First-principles data

1. underdense amorphous InGaZnO4 of density 5.24 g/cm³, O atom (of a hydroxyl; neighbours Ga at 1.94 Å (which has 5 O), In at 2.31 Å (6 O); H at 0.968 Å; 0.97 Å from the defect) at interstitial H (charge +1; as a hydroxyl; nearest metals Ga at 2.4 Å, Ga at 2.6 Å, In at 2.8 Å, In at 3.1 Å and Zn at 3.3 Å): r2SCAN with half a core hole (remark: such values missed their lab check; a learned potential made the glass; includes a lasting rearrangement of the glass) O K-edge absorption onset shift relative to the same atom without the defect 2.78 eV, O K-edge absorption centroid shift relative to the same atom without the defect 1.44 eV